First-principles data

## orthorhombic TiSiO4 (010) surface in Cmmm, #65, 6.3 Å film
DFT-PBEsol results
surface energy: 0.85 J/m2

## GaAlPSb in P-4m2, Si substituting for P (next to 4 Al), 1 in 8
DFT (LDA) results
substitution energy: 1.77 eV

## orthorhombic Hf2B3 (100) surface in Cmcm, #63, 3.4 Å film
DFT-PBEsol results
density of states within about 0.2 eV of the Fermi level: 0.540 states/eV per atom

## monoclinic Ba4GeTeI2 in P2/m, #10, Si replacing Ge (Si(Ge)), 1 in 4
r2SCANh results
computed widest gap near the Fermi level: 0.550 eV
computed gap between filled and empty levels: 0.550 eV

## monoclinic Ga4Al3N5P2 in Cm, #8, neutral Ga monovacancy (V(Ga)) (site 2 of 4), 28-atom cell, from the pure elements
DFT-HSE06 results
remark: doubtful: it includes the strain energy of another functional's geometry
defect formation energy: 6.34 eV

## Y2SiS in I41/amd
optB88-vdW results
density of states within about 0.2 eV of the Fermi level: 0.204 states/eV per atom

## orthorhombic Ba2MgGa4Al3 in C222, #21, In replacing Ga (In(Ga)) (site 3 of 3), 1 in 12
DFT-PBEsol results
density of states within about 0.4 eV of the Fermi level: 0.310 states/eV per atom

## LaCdInGaAl4 in P4mm
DFT-HSE06 results
computed band gap: 0.00 eV